Computed values

crystal; space group; case; functional; remark; result
CdZn4S3Te2; Imm2; (010) slab, d_slab = 6.1 Å; HSE; -; VBM depth below vacuum 5.27 eV
LaScGa2; P4/mmm; -; optPBE-vdW; -; mean density of states in a window of roughly ±0.4 eV centred on E_F 0.673 states/eV per atom
Sc3Ga2Al3P8; Cmm2; point defect Va_Sc× (site 2 of 2), 32-atom supercell; revTPSS; doubtful: the cell, or its vacuum, may be too small for this result; computed energy separation between the highest filled and lowest empty states 0.000 eV
CoNi7; Fm-3m; point defect B_i×, in the nickel-rich limit, using a cell of 32 atoms; r²SCAN; doubtful: it includes the strain energy of another functional's geometry; E_f 0.82 eV
inverse perovskite rubidium auride oxide; -; point defect Zn_Au, 1 in every 7 substituted; r²SCAN; -; "unit-cell edge length a 5.522 Å; mean dopant-site bond length (CN = 12) 4.050 Å; change in average atomic volume 0.726 %"
Ba5AgZn4; P4/mmm; -; HSE; -; mean density of states in a window of roughly ±0.2 eV centred on E_F 0.761 states/eV per atom
La3ScZn4; P4/mmm; (110) surface, 4.9 Å film; HSE; doubtful: it includes the strain energy of another functional's geometry; surface energy 0.88 J m-2
RuPt4Pd3; I4/mmm; point defect C_i×, 32-atom simulation cell, with respect to the elemental phases; r²SCAN; -; E_f 1.14 eV